{"formula": "wurtzite gallium nitride", "case": "manganese–germanium complex (Mn(Ga)–Ge(Ga)), charge +1, spin 2, about C1 symmetry, nucleus: Ga with 4 N at 1.93 to 1.98 Å, 3.18 Å from the atom with the most spin", "xc": "PBEsol on HSE06 geometries", "remark": "the isotropic part lacks core polarization", "⁶⁹Ga isotropic hyperfine coupling [MHz]": 20.9, "Ga-69 dipolar hyperfine constant A_dip (A∥ = A_iso + 2A_dip) [MHz]": 1.17}